Calculated properties

Zn₄SeTe₂S (Cm), uniaxial [001] strain of -0.8% by MACE-MPA-0 (machine-learned potential) => strain energy per atom 0.298 meV atom⁻¹, σ_uniaxial (tensile > 0) -0.456 GPa